First-principles data

According to DFT (LDA), PbHgS2 (P4/mmm) has a volume of 22.4 Å^3/atom.